Simulation summary

Within r2SCAN+U, Ba$_{2}$YFe$_{3}$O$_{8}$ [P4/mmm] is found to have a Ba-projected mean phonon frequency of 117 cm⁻¹, an Y-projected mean phonon frequency of 167 cm⁻¹, a Fe-projected mean phonon frequency of 254 cm⁻¹ and an O-projected mean phonon frequency of 382 cm⁻¹.
Within r2SCAN meta-GGA, Na$_{6}$Pb$_{3}$P$_{4}$S$_{16}$ [R3m] is found to have a Na-projected mean phonon frequency of 125 cm⁻¹, a Pb-projected mean phonon frequency of 59 cm⁻¹, a P-projected mean phonon frequency of 403 cm⁻¹ and a S-projected mean phonon frequency of 229 cm⁻¹.